tetragonal Mn3FeAl4 (P4/mmm); HSE03 (remark: doubtful: it relaxed to a cell whose proportions differ from the given one's by over 8%); lowest optical-branch frequency at the BZ center (negative for an imaginary mode): 88.21 cm⁻¹